Calculated properties

According to r²SCAN, S incorporated on an interfacial Ru lattice site in a commensurate RuAl(110)/Ti(0001) heterostructure (1 solute per 1.26 nm², 10:18 surface unit cell match, twist angle 5.3°, Ti strain -2.2% and -4.2%) (remark: not checked against measurements; an idealized interface, with no sites tried inside the Ti; the solute relaxes over 1 Å off that site) has a solute segregation energy to the energetically preferred site from a substitutional site in bulk RuAl (negative if bound) of -1.20 eV.
At the scalar-relativistic Hartree-Fock level, an isolated pair of neutral Ca and Tl atoms (lowest electronic state found, relative to the separate atoms) (remark: not checked against measurements; lacks spin-orbit coupling, which matters here) shows an energy relative to the separated atoms at R = 1.6 Å of 22.11 eV, an energy relative to the separated atoms at R = 1.8 Å of 11.61 eV, an energy relative to the separated atoms at R = 2 Å of 6.109 eV, an energy relative to the separated atoms at R = 2.2 Å of 3.162 eV, an energy relative to the separated atoms at R = 2.4 Å of 1.600 eV and an energy relative to the separated atoms at R = 2.6 Å of 0.820 eV.
According to RPBE-D3(0) on r2SCAN+rVV10 geometries, B/h-BN (one atom on a pristine free-standing monolayer) (remark: r2SCAN+rVV10 missed the one such barrier measured; bonds of the sheet break open; the atom probably desorbs more easily than it passes; changing places with one of the sheet's atoms may be far easier; partly strain, at r2SCAN+rVV10's lattice constant) has a sheet-crossing barrier Eb referenced to the landing site of 1.59 eV.
According to ωB97M-V//ωB97X-D3(BJ), the gas-phase dissociative ionization e⁻ + MoCl3(NCMe) → MoCl3 + MeCN⁺ + 2 e⁻ (NCMe: acetonitrile) (remark: not checked against measurements) has a reaction threshold energy from thermochemistry at 0 K of 12.63 eV.
At the optB88-vdW level, TiF4 adsorbed on bare C54-TiSi2(001) (coverage 0.64 per nm², intact) (remark: the thin slab distorts; the surface is metastable, as it has a lower form) shows a shortest F(adsorbate)-Ti(surface) bond length of 1.97 Å.
At the r²SCAN level, nitrogen on the oxygen site with added hydrogen near the interface of a-Al2O3 on a-InGaZnO4 (in the amorphous InGaZnO4, 2.7 Å away from interface 2) (remark: one site in one model; the glass itself may hold the carrier; includes a wider rearrangement of the stack; an unsure charge correction; its depth differs with its charge; the same calculation in HSE06 missed its lab check) shows an Et − Ev (+4/+3), a-InGaZnO4 of 0.05 eV and an Et − Ev (+3/0), a-InGaZnO4 of 1.05 eV.
According to r2SCAN+rVV10, the reaction O-H* + HfCp(NMe2)3 → O-Hf(C5H5)(NMe2)2* + HNMe2 (HfCp(NMe2)3 = (cyclopentadienyl)tris(dimethylamido)hafnium) at a full inhibitor layer of ethanol (bound by EtOH + OH* → C2H5O* + H2O; 5.9 per nm²), less one molecule per cell, on a-HfO2 with a surface OH coverage of 6.7 per nm² (1.19 nm² supercell) (remark: one patch of a glass that a learned potential made) has a Bader charge of the reacting O atom at the transition state of -1.33 e, a Bader charge of the reacting H atom at the transition state of 0.46 e, a Bader charge of the reacting Hf atom at the transition state of 2.38 e and a Bader charge of the reacting N atom at the transition state of -1.21 e.
According to optB88-vdW//rev-vdW-DF2, orthorhombic TaI5 (tantalum iodide) in Pnma, no. 62 (remark: not checked against measurements) has a heat of formation (from solid Ta and I₂ gas) of -0.85 eV atom⁻¹.
At the optB88-vdW//rev-vdW-DF2 level, an adlayer of Cp on Cu(111) (1.41 nm² cell) (remark: not checked against measurements) shows an integral formation energy per adsorbate at 0.7 nm⁻², CH4(g)/H2(g) references of 5.19 eV, an integral formation energy per adsorbate at 1.4 nm⁻², CH4(g)/H2(g) references of 5.22 eV, an integral formation energy per adsorbate at 2.1 nm⁻², CH4(g)/H2(g) references of 5.25 eV, an integral formation energy per adsorbate at 2.8 nm⁻², CH4(g)/H2(g) references of 5.29 eV, an integral formation energy per adsorbate at 3.5 nm⁻², CH4(g)/H2(g) references of 5.62 eV and an integral formation energy per adsorbate at 4.3 nm⁻², CH4(g)/H2(g) references of 5.88 eV.
At the PBEsol ΔSCF on r2SCAN+rVV10 geometries level, an O atom (in CH3O3S; bonded to S; one of 2 alike) of the adsorbed product of the step OH* + MeSO3H → O3SMe* + H2O on amorphous SiO2 surface at a coverage of 4.1 OH per nm² (at a coverage of 0.69/nm²) (remark: not checked against measurements; one small patch, and a learned potential made the glass; the surface is metastable, as it has a lower form; the product may have lower forms) shows a core-level shift (CLS) of O 1s with respect to O bound to S in the free methanesulfonic acid molecule of -0.27 eV.
According to TASK on r2SCAN geometries, Te-substituted Si (Fd-3m, dopant site fraction 3.12%, dopant density 1.5×10²¹ cm⁻³) (regularly spaced neutral dopants, constrained to the pristine r2SCAN cell, no SO coupling) (remark: not checked against measurements) has a ratio of free-electron concentration to dopant concentration of 2.
According to r²SCAN, wurtzite-structure GaN with 50% of its cation sites occupied by Lu (stress-free, Ga24Lu24N48 SQS supercell, one configuration, monodomain) (remark: the same calculation in r2SCAN+rVV10 missed its lab check) has a piezoelectric charge coefficient (d33) of 31.1 pm/V, a piezoelectric charge coefficient (d31) of -12.0 pm/V, a piezoelectric charge coefficient (d15) of -2.5 pm/V and an effective piezoelectric coefficient d33,f of a clamped film along c of 13.76 pm/V.
According to r2SCAN molecular dynamics, one impact of a neutral 8 eV He atom on bare (100) face of W (incident along the normal, on a line that passes 0.93 Å from W at the top and 1.44 Å from W 1.5 Å below the top, slab at 0 K) (remark: not checked against measurements; one trajectory, not a mean) has a reflected He kinetic energy of 7.62 eV, a final-to-initial energy ratio of scattered He of 95.2 %, a θ_out of reflected He w.r.t. the surface normal of 49 deg and a scattering angle θ of reflected helium (from the direction of incidence) of 131 deg.
At the r²SCAN level, carbon at an interstitial site in wurtzite AlN in P63mc, no. 186 (charge +2, C3v symmetry, local vibrational mode: the only one, mainly a stretch of N-C) shows a harmonic frequency of 2023 1/cm, an ω_harm (¹²C → ¹³C at the defect's C) of 1979 1/cm and a harmonic vibrational frequency with one ¹⁴N atom 1.19 Å from the defect's C replaced by ¹⁵N of 1994 1/cm.
According to r2SCAN+rVV10, antipolar orthorhombic Pbca Hf0.5Zr0.5O2 with a cerium cation fraction of 6.25% (+2% biaxial strain relative to the polar phase's (001) plane, lowest-energy orientation for this phase, one Hf15Zr15Ce2O64 SQS cell) has an effective coordination number of oxygen of 3.4 and a mean bond length at O sites of 2.161 Å.
According to LAK ΔSCF on r2SCAN geometries, an O atom (neighbours Ga at 1.97 Å (which has 5 O), Zn at 2.12 Å (5 O), In at 2.19 Å (5 O), In at 2.23 Å (6 O)) in amorphous phase of In-Ga-Zn-O with 4:1:1 cation stoichiometry (sample 4, generated by quenching, no defect introduced) (remark: not checked against measurements; a learned potential made the glass) has an O 1s binding energy relative to the average for oxygen in the defect-free film of 0.11 eV.
At the r²SCAN level, the fcc Ir(111) / about 5 Å of melt-quenched TaN / fcc Ir(111) junction (the lowest in energy of 3 small samples, listed from the bottom up, close-packed rows parallel, the two leads twinned) (remark: a learned potential made the glass) shows a Bader charge transfer per unit area, bottom Ir (positive when this Ir donates electrons) of -5.8 e/nm², an areal Bader charge density of the TaN of 11.5 e/nm² and a Q_Bader/A of the upper Ir of -5.6 e/nm².
At the transition-state theory on rev-vdW-DF2 on r2SCAN+rVV10 geometries level, one HCl molecule in borophosphosilicate glass with a 3:2:14 molar ratio of boron to phosphorus to silicon (model composition Si28B6P4O75) (remark: not checked against measurements; the glass is a bond-switching model; for the intact gas, which may also react with the glass; uncertain by an order of magnitude or more; a real film may be far more permeable; in some cells the gas reacts beyond the saddle, or the top is approximate, as no saddle converged) shows a log10 permeability in mol/(m s Pa) at 200 °C (dilute-gas limit, median of 5 cells) of -26.6, a log10 permeability in mol/(m s Pa) at 400 °C (dilute-gas limit, median of 5 cells) of -23.2 and a log10 permeability in mol/(m s Pa) at 900 °C (dilute-gas limit, median of 5 cells) of -19.8.
According to ωB97M-V//ωB97X-D3(BJ) (ωB97X-V for some structures), the gas-phase reaction Ru(C6H6) + C6H5OH → RuH(OC6H5)(C6H6) (second reactant: a molecular model of a phenolic hydroxyl; surface modeled: an oxidised carbon mask, or a resist) (remark: not checked against measurements) has a H(products) − H(reactants) at 298 K of -163.4 kJ/mol, a Gibbs free energy change for the reaction at 100 °C and 1 bar of -95.4 kJ/mol, a Gibbs free energy change for the reaction at 200 °C and 1 bar of -75.9 kJ/mol, a Gibbs free energy change for the reaction at 300 °C and 1 bar of -56.3 kJ/mol and a Gibbs free energy change for the reaction at 400 °C and 1 bar of -36.8 kJ/mol.
According to r2SCAN + T-matrix and Boltzmann transport, magnesium-site boron in periclase (MgO) (1×10²⁰ cm⁻³ defects in the -1 charge state, B displaced from the lattice site on relaxation, without phonon–carrier scattering) (remark: this method missed its lab check on dopants that give free carriers; the defect's scattering is probably a little low) has a κ_lat at 300 K with boundary scattering (L = 20 nm) of 15.1 W/m-K, a κ_lat at 300 K with boundary scattering (L = 100 nm) of 22.1 W/m-K and a κ_lat at 300 K with boundary scattering (L = 1000 nm) of 28.9 W/m-K.
At the r2SCAN on r2SCAN+rVV10 geometries level, a surface Al atom (bonded to 6 Ni and 2 Al, and to F of the adsorbate; 0.1 Å above the adsorbate-free surface's top heavy atom) beside reacted CF2 (split into CF (on Al and Ni) and F (on Al)) on bare NiAl(110) (coverage 1.08 per nm²) (remark: other products may be lower) shows a ground-state partial charge on Al from Bader analysis of 1.75 e and a Bader charge on Al in the core-hole state, including the charge of the hole of 0.39 e.
At the LDA level, layered hexagonal phase of AlN containing calcium at 25% and zirconium at 25% of the cation sites, constrained to stay flat (relaxed lattice parameters and positions (zero stress), one Al24Ca12Zr12N48 SQS, no configurational averaging) (remark: not checked against measurements) shows a unit-cell edge length a of 3.559 Å and a lattice constant c of 4.449 Å.
At the r2SCAN+rVV10 level, a substrate-free ZrO2 film with a thickness of 8 cation layers, cut parallel to the (011) plane of the polar Pca21 crystal (c-axis polarization, per 38 Å² cell: 1 extra Cl⁻ on the positive side, 1 extra H⁺ on the negative side) (remark: not checked against measurements) shows a bond length averaged over cation layer 1 counting inward from the face toward which the polarization points of 2.140 Å, a bond length averaged over cation layer 2 counting inward from the face toward which the polarization points of 2.142 Å, a bond length averaged over cation layer 3 counting inward from the face toward which the polarization points of 2.151 Å, a bond length averaged over cation layer 4 counting inward from the face toward which the polarization points of 2.149 Å, a bond length averaged over cation layer 5 counting inward from the face toward which the polarization points of 2.147 Å and a bond length averaged over cation layer 6 counting inward from the face toward which the polarization points of 2.146 Å.
According to a collision-limit estimate on CCSD(T)//PBE0-D3(BJ), the gas-phase reaction Se(CF3)Cl → SeCl + CF3 (remark: not checked against measurements) has a maximum possible log10 k∞ at 200 °C, k∞ in s⁻¹ of -9.0, a maximum possible log10 k∞ at 300 °C, k∞ in s⁻¹ of -4.3 and a maximum possible log10 k∞ at 400 °C, k∞ in s⁻¹ of -0.9.
According to transition-state theory on r2SCAN+rVV10, the reaction Hf(NMe2)4 → Hf(NMe2)3* + NMe2* (Hf(NMe2)4 = tetrakis(dimethylamido)hafnium) on a-TiO2 with a surface OH coverage of 4.1 per nm² (1.46 nm² surface unit cell, gas-phase pressure of 10 Pa) (remark: this method missed its lab check on sticking probabilities; one patch of a glass that a learned potential made; with estimated vibrations) has a log10 of the frequency factor for reaction of the adsorbed molecule in s⁻¹ at 250 °C of 14.7 and a base-10 logarithm of the unimolecular rate constant from the adsorbed state in s⁻¹ at 250 °C of 5.0.
According to optB88-vdW//rev-vdW-DF2, CH3C(O)O* + O* -> CH2C(O)O* + OH* on Ru (0001) (remark: not checked against measurements) has a reaction energy E_rxn, non-interacting separate adsorbates of 0.86 eV.
At the DD-PBE0 level, interstitial fluorine in amorphous InGaZnO4 quenched at 3 K/ps (site where it relaxes to a fluoride ion in the -1 charge state, F coordinated to two In (2.17, 2.23 Å) and one Zn (2.47 Å), Fermi level at the CBM, referenced to ½F2) (remark: a learned potential made the glass; not checked against measurements; one site in one model) shows an E_f (q = -1) of -3.36 eV.
At the B3LYP-D4/C-PCM level, the third transition state in the aqueous cleavage of the Si-O bond of Si(NH2)2(OH)-OSiH3 (a cluster model of silicon oxynitride) by acid hydrolysis with H3O⁺ (3 further explicit waters, etchant at 1 mol/L, associative path; at this point: 2 H transfers) shows a length of the Si–O bond to the leaving group of 1.663 Å and an abs(ν_imag) of 515 1/cm.
At the r2SCAN ΔSCF level, an O atom (neighbours Ga at 1.86 Å (which has 4 O), Ga at 1.87 Å (4 O), In at 2.17 Å (6 O)) in amorphous phase of In-Ga-Zn-O with 2:2:1 cation stoichiometry (sample 8, generated by quenching, no defect introduced) (remark: not checked against measurements; a learned potential made the glass) shows an O 1s binding energy relative to the average for oxygen in the defect-free film of 0.69 eV.
At the LC-ωPBE-D3(BJ)/SMD//B3LYP-D4 level, the aqueous cleavage of the Al-O bond of AlF2(H2O)-OAl(OH)2(H2O) (a cluster model of Al2O3) by H2O2 (keeping its O-O bond) (3 further explicit waters, etchant at 1 mol/L, a path on which the metal first binds the new group) (remark: this method missed its lab check; includes the metal's uptake of water; the metal may hold too few waters; forms with a further bridge, which can be much lower, were left out) shows a G(reactant complex) − G(separated reactants) at 25 °C of -9.0 kJ/mol, a relative Gibbs energy of TS1 (Al-O formation, 25 °C, separated reactants taken as zero) of 2.4 kJ/mol, a ΔG of the first intermediate (bond unbroken, new non-aqua ligand on the metal) vs. separated reactants at 25 °C of -3.4 kJ/mol, a TS2 free energy vs. free reactants (2 H transfers, 25 °C) of 9.1 kJ/mol, a relative free energy of the bond-intact second intermediate bearing a new non-aqua ligand on the metal (25 °C, sum of isolated reactants set to zero) of 7.8 kJ/mol and a G_rel of the 3rd TS (Al-O bond-breaking step, T = 25 °C, zero at isolated reactants) of 43.0 kJ/mol.
According to r2SCAN+rVV10, one iridium atom on free-standing graphene with a double vacancy whose 4 edge atoms are replaced by nitrogen (initial adsorption site, periodic layer of 70 atoms per supercell) has a Φ (atom side) of 4.31 eV.
At the DD-PBE0 on r2SCAN geometries level, an interstitial Mo atom in phosphosilicate glass with P/Si ratio 1/8 (charge state q = +3, electron chemical potential at midgap, average over the cells' most stable sites) (remark: not checked against measurements; the glass is a bond-switching model) shows an E_sol vs. isolated Mo atom of -0.43 eV.